lutetium monosilicide (LuSi) (space group Pnma, orthorhombic); GGA-PBE; net magnetization 0.00 μB per atom
HfO2: polar orthorhombic HfO2 with 1 Al, 1 La and 1 O added, and 2 Hf removed, in charge state −2, structure 74b6f4; our DFT code (PBEsol); ΔE vs. initial structure -0.31 eV
ZnTe with 10^18.3 phosphorus dopant atoms per cubic centimetre, synthesized at 625 °C with the anion share set to 0.8; VASP (PBEsol with hybrid band edges); log₁₀ of the free-hole density n_h in cm⁻³ 18.15; log10 dopant solubility [cm^-3] 17.72; dopant supersaturation 0.201 eV
ZnCa2Br6 (space group P-31m, trigonal); vdW-DF3-opt2; calculated bandgap 3.03 eV